copper(II) hexafluorozirconate (CuZrF6) [I4/m] / DFT (PBEsol) / maximum site-projected spin moment: 0.782 μB
Pt3CuNiAl3 [I4mm], -1% (100) biaxial strain / EAM (force field) / strain energy: 2.255 meV/atom / average in-plane stress (tensile positive): -2.540 GPa